Simulation summary

When Be$_2$Cl$_8$RbY [R-3, #148] is calculated with r²SCAN+rVV10 shifted to the HSE06 gap, the refractive index at 589 nm (across c) is 1.75 and the refractive index at 589 nm (along c) is 1.76.
When C$_{10}$H$_{12}$MnO$_4$P [P-1, #2] is calculated with r²SCAN+rVV10 shifted to the HSE06 gap, the refractive index at 589 nm (at 64° from b) is 1.84, the refractive index at 589 nm (at 35° from b) is 1.86 and the refractive index at 589 nm (at 24° from a) is 1.89.
We ran r²SCAN shifted to the HSE06 gap on CsCuRuF6 [C2/c] and found that its refractive index at 589 nm (nearly perpendicular to the ab plane) is 1.83, its refractive index at 589 nm (at 7° from a) is 2.34 and its refractive index at 589 nm (along b) is 2.39.
We ran r²SCAN+rVV10 shifted to the HSE06 gap on BiCa$_4$I$_2$Sb [P2/m, #10] and found that its refractive index at 589 nm (perpendicular to the bc plane) is 2.87, its refractive index at 589 nm (along b) is 3.21 and its refractive index at 589 nm (along c) is 3.26.
When Ca$_3$O$_{25}$V$_{10}$ [P1, #1] is calculated with r²SCAN+U shifted to the HSE06 gap, the refractive index at 589 nm (nearly perpendicular to the ac plane) is 2.05, the refractive index at 589 nm (at 19° from c) is 2.44 and the refractive index at 589 nm (at 17° from a) is 3.66.
When CdCl$_6$FeLi$_2$ [P1, #1] is calculated with r²SCAN+U shifted to the HSE06 gap, the refractive index at 589 nm (perpendicular to the ac plane) is 1.86, the refractive index at 589 nm (at 47° from c) is 1.86 and the refractive index at 589 nm (at 20° from a) is 1.87.
We ran r²SCAN+U shifted to the HSE06 gap on B$_4$CaMo$_3$O$_{12}$ [C2, #5] and found that its refractive index at 589 nm (at 54° from a) is 1.81, its refractive index at 589 nm (along b) is 1.97 and its refractive index at 589 nm (at 33° from c) is 1.99.
We ran r²SCAN shifted to the HSE06 gap on Mn$_3$Pr$_2$S$_{12}$Sb$_4$ [P-1, #2] and found that its refractive index at 589 nm (at 19° from c) is 3.27, its refractive index at 589 nm (at 50° from b) is 3.46 and its refractive index at 589 nm (at 41° from a) is 3.71.
When C17H12F12N12 [I-4] is calculated with r²SCAN+rVV10 shifted to the HSE06 gap, the refractive index at 589 nm (across c) is 1.65 and the refractive index at 589 nm (along c) is 1.57.
We ran r²SCAN shifted to the HSE06 gap on Rb2CaThO4 [P2/m] and found that its refractive index at 589 nm (at 36° from c) is 1.79, its refractive index at 589 nm (along b) is 1.85 and its refractive index at 589 nm (at 18° from a) is 1.86.
We ran r²SCAN shifted to the HSE06 gap on LiS$_2$Sc [R-3m, #166] and found that its refractive index at 589 nm (across c) is 2.64 and its refractive index at 589 nm (along c) is 2.45.
When C$_{17}$H$_{13}$ClN$_4$O [P-1, #2] is calculated with r²SCAN+rVV10 shifted to the HSE06 gap, the refractive index at 589 nm (at 48° from b) is 1.54, the refractive index at 589 nm (at 39° from c) is 2.07 and the refractive index at 589 nm (at 42° from b) is 2.65.
When C$_2$LiO$_6$Rh [R-3, #148] is calculated with r²SCAN shifted to the HSE06 gap, the refractive index at 589 nm (across c) is 2.19 and the refractive index at 589 nm (along c) is 1.80.
We ran r²SCAN shifted to the HSE06 gap on Tl2PbPuF8 [Pmmm] and found that its refractive index at 589 nm (along a) is 1.81, its refractive index at 589 nm (along b) is 1.81 and its refractive index at 589 nm (along c) is 1.82.
When NpO$_6$TiTl [P312, #149] is calculated with r²SCAN shifted to the HSE06 gap, the refractive index at 589 nm (across c) is 2.50 and the refractive index at 589 nm (along c) is 2.27.
When SSe [Fddd, #70] is calculated with r²SCAN+rVV10 shifted to the HSE06 gap, the refractive index at 589 nm (along a) is 2.60, the refractive index at 589 nm (along b) is 2.17 and the refractive index at 589 nm (along c) is 2.25.
We ran r²SCAN shifted to the HSE06 gap on CaGa$_4$O$_8$Sr [Imm2, #44] and found that its refractive index at 589 nm (along a) is 1.75, its refractive index at 589 nm (along b) is 1.80 and its refractive index at 589 nm (along c) is 1.79.
When SeTe (phase not stated) is measured, the refractive index is 2.8 (film, at 550 nm). When SeTe [P2$_1$2$_1$2$_1$, #19] is calculated with r²SCAN+rVV10 shifted to the HSE06 gap, the refractive index at 589 nm (along a) is 5.07, the refractive index at 589 nm (along b) is 3.18 and the refractive index at 589 nm (along c) is 3.67.
We ran r²SCAN shifted to the HSE06 gap on Eu$_5$O$_{12}$Ru$_2$ [C2/m, #12] and found that its refractive index at 589 nm (at 41° from c) is 2.70, its refractive index at 589 nm (at 41° from b) is 3.11 and its refractive index at 589 nm (nearly perpendicular to the bc plane) is 3.21.
We ran r²SCAN shifted to the HSE06 gap on Cu$_4$FeGe$_2$S$_7$ [C2, #5] and found that its refractive index at 589 nm (at 33° from a) is 3.70, its refractive index at 589 nm (at 20° from b) is 3.92 and its refractive index at 589 nm (at 46° from c) is 4.01.
We ran r²SCAN shifted to the HSE06 gap + SOC on BiO$_6$Sr$_2$Ta [P4mm, #99] and found that its refractive index at 589 nm (across c) is 2.19 and its refractive index at 589 nm (along c) is 2.83.
When Rb2AgSb [Cmcm] is calculated with r²SCAN+rVV10 shifted to the HSE06 gap, the refractive index at 589 nm (along a) is 2.77, the refractive index at 589 nm (along b) is 3.54 and the refractive index at 589 nm (along c) is 3.36.
We ran r²SCAN+U shifted to the HSE06 gap on Li3Tl2NiO6 [C2/m] and found that its refractive index at 589 nm (at 42° from c) is 2.29, its refractive index at 589 nm (along b) is 2.43 and its refractive index at 589 nm (at 25° from a) is 2.53.
When Br$_8$OPa$_2$ [Immm, #71] is calculated with r²SCAN+rVV10 shifted to the HSE06 gap, the refractive index at 589 nm (along a) is 1.94, the refractive index at 589 nm (along b) is 2.11 and the refractive index at 589 nm (along c) is 1.97.
We ran r²SCAN+rVV10 shifted to the HSE06 gap on Rb2KAs2Cl9 [P321, #150] and found that its refractive index at 589 nm (across c) is 2.15 and its refractive index at 589 nm (along c) is 2.16.
We ran r²SCAN shifted to the HSE06 gap on Ba5ZrN4F2 [Amm2] and found that its refractive index at 589 nm (along a) is 2.59, its refractive index at 589 nm (along b) is 2.66 and its refractive index at 589 nm (along c) is 2.44.
We ran r²SCAN shifted to the HSE06 gap on YAmV2O8 [I-4m2] and found that its refractive index at 589 nm (across c) is 2.02 and its refractive index at 589 nm (along c) is 2.18.
We ran r²SCAN+rVV10 shifted to the HSE06 gap on CuAsBrCl6 [P1] and found that its refractive index at 589 nm (at 34° from b) is 2.00, its refractive index at 589 nm (at 35° from a) is 2.09 and its refractive index at 589 nm (at 22° from c) is 2.57.
When C$_6$H$_4$N$_4$S [Pbcn, #60] is calculated with r²SCAN+rVV10 shifted to the HSE06 gap, the refractive index at 589 nm (along a) is 1.67, the refractive index at 589 nm (along b) is 2.42 and the refractive index at 589 nm (along c) is 1.98.
We ran r²SCAN+rVV10 shifted to the HSE06 gap on GaInS$_3$TeZn [P1, #1] and found that its refractive index at 589 nm (at 38° from a) is 2.67, its refractive index at 589 nm (at 35° from c) is 2.69 and its refractive index at 589 nm (at 35° from b) is 2.73.
When In$_4$MnS$_8$Zn [Cm, #8] is calculated with r²SCAN+rVV10 shifted to the HSE06 gap, the refractive index at 589 nm (along b) is 2.52, the refractive index at 589 nm (perpendicular to the ab plane) is 2.55 and the refractive index at 589 nm (along a) is 2.67.
We ran r²SCAN+rVV10 shifted to the HSE06 gap on C$_8$H$_{10}$O$_5$ [P2$_1$, #4] and found that its refractive index at 589 nm (along b) is 1.60, its refractive index at 589 nm (at 38° from a) is 1.69 and its refractive index at 589 nm (at 15° from c) is 1.76.